Calculated properties

Compound	Space group	Case	Method	Result
Sc8InS4	I4/m	(101) surface, 3.4 Å film	DFT-PBEsol	work function Φ 3.16 eV
orthorhombic Pd1 Ta2	Fmmm	-	DFT-r2SCAN	formation enthalpy -0.23 eV atom⁻¹